YAG (Al<sub>5</sub>O<sub>12</sub>Y<sub>3</sub>) in Ia-3d, nickel interstitial defect, chemical potentials referenced to the elemental phases; r²SCAN with HSE06 band edges (remark: a lower state may be missing; not checked against measurements); formation energy with Fermi level in mid gap: 4.06 eV; most stable charge with Fermi level in mid gap: 1 e
GaP, scandium-on-gallium substitution, chemical potentials referenced to the elemental phases; r²SCAN with HSE06 band edges (remark: not checked against measurements); formation energy with Fermi level in mid gap: -0.56 eV; most stable charge with Fermi level in mid gap: 0.00 e
Al<sub>4</sub>AsSb<sub>3</sub> in P-43m, iridium-on-aluminum substitution, ordered structure, atoms exchanged with the bulk elements; rev-vdW-DF2 with HSE06 band edges (remark: a lower state may be missing; not checked against measurements); formation energy with Fermi level in mid gap: 2.26 eV; most stable charge with Fermi level in mid gap: 0.00 e
monoclinic As<sub>2</sub>Te<sub>3</sub>, cobalt-on-arsenic substitution, Wyckoff letter i, multiplicity 4, first shell of 6 Te, mean neighbour distance 2.88 Å, atoms exchanged with the pure elements; HSE06 hybrid DFT (remark: a hybrid suits this metal reservoir poorly; not checked against measurements); formation energy with Fermi level in mid gap: -0.62 eV; most stable charge with Fermi level in mid gap: -1 e; formation energy with Fermi level at valence band top (charge 0): -0.43 eV; formation energy with Fermi level at valence band top (charge -1): -0.25 eV
Al8SbAs7 in F-43m, Zn on Al's site, an ordered alloy, on the 16e site with 3 As + 1 Sb neighbours at a mean 2.49 Å, with the pure elements as reservoirs; rev-vdW-DF2 with HSE06 band edges (remark: not checked against measurements); formation energy with Fermi level in mid gap: 0.86 eV; most stable charge with Fermi level in mid gap: -1 e
Al<sub>2</sub>AsSb in P-4m2, germanium-on-aluminum substitution, ordered structure, atoms exchanged with the bulk elements; rev-vdW-DF2 with HSE06 band edges (remark: not checked against measurements); formation energy with Fermi level in mid gap: 1.03 eV; most stable charge with Fermi level in mid gap: 1 e
BiSbTe<sub>3</sub> in P2/m, manganese-on-antimony substitution, ordered structure, atoms exchanged with the bulk elements; r²SCAN+rVV10 with HSE06 band edges (remark: an unsure finite-size correction; not checked against measurements); formation energy with Fermi level in mid gap: -0.82 eV; most stable charge with Fermi level in mid gap: -1 e
AlInP<sub>2</sub> in P-4m2, sodium-on-aluminum substitution, chemical potentials referenced to the elemental phases; HSE06 hybrid DFT (remark: not checked against measurements); formation energy with Fermi level in mid gap: 2.57 eV; most stable charge with Fermi level in mid gap: -2 e; formation energy with Fermi level at valence band top (charge +4): 3.48 eV; formation energy with Fermi level at valence band top (charge +2): 3.56 eV; formation energy with Fermi level at valence band top (charge 0): 3.88 eV; formation energy with Fermi level at valence band top (charge -1): 4.17 eV
galena (PbS) in Fm-3m, silicon-on-lead substitution, chemical potentials referenced to the elemental phases; HSE06 hybrid DFT (remark: not checked against measurements); formation energy with Fermi level in mid gap: 0.49 eV; most stable charge with Fermi level in mid gap: 2 e; formation energy with Fermi level at valence band top (charge +2): -0.31 eV
zeta-Nb<sub>2</sub>O<sub>5</sub>, iridium-on-niobium substitution, chemical potentials referenced to the elemental phases; rev-vdW-DF2 with HSE06 band edges (remark: not checked against measurements); formation energy with Fermi level in mid gap: 7.96 eV; most stable charge with Fermi level in mid gap: 0.00 e
zinc-blende ZnS in F-43m, interstitial Cu, with the pure elements as reservoirs; r²SCAN with HSE06 band edges (remark: a lower state may be missing; not checked against measurements); formation energy with Fermi level in mid gap: 1.52 eV; most stable charge with Fermi level in mid gap: 1 e
α-GeSe, tellurium-on-selenium substitution, chemical potentials referenced to the elemental phases; HSE06 hybrid DFT (remark: not checked against measurements); formation energy with Fermi level in mid gap: 0.49 eV; most stable charge with Fermi level in mid gap: 0.00 e; formation energy with Fermi level at valence band top (charge 0): 0.49 eV
CuAu-ordered AlAs<sub>2</sub>Ga in P-4m2, nickel-on-gallium substitution, ordered structure, atoms exchanged with the bulk elements; r²SCAN with HSE06 band edges (remark: not checked against measurements); formation energy with Fermi level in mid gap: 1.62 eV; most stable charge with Fermi level in mid gap: -1 e
ferroelectric LiNbO<sub>3</sub> in R3c, boron-on-niobium substitution, chemical potentials referenced to the elemental phases; HSE06 hybrid DFT (remark: a hybrid suits this metal reservoir poorly; not checked against measurements); formation energy with Fermi level in mid gap: 4.79 eV; most stable charge with Fermi level in mid gap: -2 e; formation energy with Fermi level at valence band top (charge +4): -0.60 eV; formation energy with Fermi level at valence band top (charge +3): -0.07 eV; formation energy with Fermi level at valence band top (charge -2): 9.92 eV
luzonite AlAs<sub>4</sub>Ga<sub>3</sub>, rhodium-on-gallium substitution, ordered structure, atoms exchanged with the bulk elements; r²SCAN with HSE06 band edges (remark: not checked against measurements); formation energy with Fermi level in mid gap: 1.99 eV; most stable charge with Fermi level in mid gap: 0.00 e
ferroelectric LiTaO3 in R3c, interstitial Co, with the pure elements as reservoirs; HSE06 hybrid DFT (remark: a lower state may be missing; a hybrid suits this metal reservoir poorly; not checked against measurements); formation energy with Fermi level in mid gap: -0.62 eV; most stable charge with Fermi level in mid gap: 2 e; formation energy with Fermi level at valence band top (charge +4): -9.38 eV; formation energy with Fermi level at valence band top (charge +3): -8.40 eV; formation energy with Fermi level at valence band top (charge +2): -6.05 eV; formation energy with Fermi level at valence band top (charge +1): -2.16 eV